Simulation summary

Formula & Symmetry & Method & Remark & Result \\
\hline
K$_2$ZrF$_4$Br$_2$ & #139 & HSE06 hybrid DFT & - & calculated direct gap E$_g$,dir 6.049 eV; G$_{Hill}$ 6.09 GPa; Hill-averaged Young's modulus 16.22 GPa; VRH Poisson's ratio 0.332; isotropic aggregate V$_P$ 2.862 km/s; shear sound speed (polycrystalline) 1.435 km/s \\
InMoW2Se3 & P21/m & r2SCAN meta-GGA & - & average In-site bond length (12 nearest neighbors) 3.559 angstrom \\
Cr$_6$FeCo$_5$ & #71 & DFT (PBEsol) & - & total magnetic moment per atom 1.4 μB per atom \\
CaMg$_6$Lu & #187 & DFT (PBEsol) & without LO-TO splitting & highest Γ-point phonon frequency 244 cm^-1 \\